Computed values

Calculations on VMoNi14 (space group Imm2, orthorhombic) with WC (remark: doubtful: it includes the strain energy of another functional's geometry) yield an enthalpy of formation of -0.06 eV atom⁻¹.

With DFT-r2SCAN, we obtain for HfZrSi2 (space group P4/mmm, tetragonal) an enthalpy of formation of -0.68 eV atom⁻¹.

With DFT-PBEsol, we obtain for SrCaPb4Sn2Te8 (space group I4/mmm, tetragonal) an enthalpy of formation of -0.67 eV atom⁻¹.

Calculations on Ga4Al2N3AsP2 (space group R3) with DFT-r2SCAN yield an enthalpy of formation of -0.47 eV atom⁻¹.

Calculations on AlIn3PAsSb2 (space group Amm2, orthorhombic) with DFT-r2SCAN yield an enthalpy of formation of -0.29 eV atom⁻¹.

With DFT-r2SCAN, we obtain for Y4CSn2 (space group I4/mmm, tetragonal) an enthalpy of formation of -0.87 eV atom⁻¹.

Calculations on SrY2O4 (space group Cmcm) with DFT-HSE06 yield an enthalpy of formation of -3.43 eV atom⁻¹.

With DFT (LDA), we obtain for HgVO3 (space group P-1, triclinic) (remark: doubtful: it includes the strain energy of another functional's geometry) an enthalpy of formation of -1.95 eV atom⁻¹.

Calculations on La4AlIn3O4 (space group I4mm, tetragonal) with MACE-MPA-0 (machine-learned potential) yield an enthalpy of formation of -2.16 eV atom⁻¹.

With rVV10, we obtain for TaNbSnTe6 (space group Cm, monoclinic) an enthalpy of formation of -0.25 eV atom⁻¹.

With optPBE-vdW, we obtain for Mg6Pt2Ag (space group P-3m1, trigonal) (remark: doubtful: it includes the strain energy of another functional's geometry) an enthalpy of formation of -0.51 eV atom⁻¹.

Calculations on CaSb (space group P63/mmc, hexagonal) with r2SCAN+SOC yield an enthalpy of formation of -1.07 eV atom⁻¹.

Calculations on Ga2Al3Sb5 (space group Cm, monoclinic) with DFT-PBEsol yield an enthalpy of formation of -0.11 eV atom⁻¹.

Calculations on ZrSn3S4Se4 (space group C2/m, monoclinic) with DFT-HSE06 (remark: doubtful: it includes the strain energy of another functional's geometry) yield an enthalpy of formation of -0.64 eV atom⁻¹.

Calculations on an ultrathin sheet of SnTiNb2S8 (space group C2, monoclinic) (1 monolayer) with r2SCAN+SOC (remark: doubtful: it includes the strain energy of another functional's geometry) yield an enthalpy of formation of -1.03 eV atom⁻¹.

Calculations on SnSi7Ge8 (space group P3m1) with DFT (LDA) yield an enthalpy of formation of 0.05 eV atom⁻¹.